Compound & Space group & Theory & Remark & C$_{44}$ [GPa] & VRH Poisson's ratio \\
\hline
Ta5WRu4 & P4/mmm & PET-OMat-S (machine-learned potential) & doubtful: the cell is unstable against strain in DFT & 73.63 & 0.393 \\